DFT results

Formula	Symmetry	Case	Theory	Remark	Result
InAl4As4Sb	I-4m2, No. 119	+2.4% biaxial strain in the (001) plane	MACE-MPA-0 (machine-learned potential)	-	average volume per atom 26.1 Å3/atom
NiTaF6	C2/m, No. 12	-	DFT-LDA	doubtful: it includes the strain energy of another functional's geometry	formation energy per atom -2.84 eV atom⁻¹